First-principles data

crystal  symmetry  case  functional  result
ordered Sb2Te0.5S2.5  -  freestanding sheet  LDA  mixing energy relative to isostructural Sb2Te3 and Sb2S3 sheets 23.83 meV/atom
ordered Sc0.5Al0.25In0.25N  Cmmm  -  SCAN  directionally averaged hole effective mass (harmonic mean) 0.334 m₀